Computed values

We ran rev-vdW-DF2 on the step NbBr2* + H* → NbBr* + HBr* on NbSi2(10-12) with Si termination and found that its TS Nb···Br distance (bond cleavage) is 3.26 Å, its bromine-hydrogen distance in the activated complex (bond being formed) is 1.69 Å, its absolute value of the transition-state imaginary frequency, frozen slab is 634 cm^-1, its net Bader charge of the adsorbate at the transition state is 0.28 e and its ZPE correction to Ea,fwd is -0.12 eV.